DFT results

GGA-PBEsol predicts that Pb₂ScNbO₆ (lead scandium niobate) (Amm2, orthorhombic) has an energy of formation of -2.35 eV/atom.
GGA-PBEsol predicts that HfZr₃N₄ (P6̄m2, hexagonal) (-2.25% isotropic strain within the (0001) plane) has a volume of 11.3 Å³/atom.
mBJ gives CuAg2TeS3I (Cm) (remark: doubtful) a mean electron mass of 0.47 m_e.
rSCAN predicts that a nanosheet of MoSSe (remark: doubtful) has an electron affinity of 4.68 eV.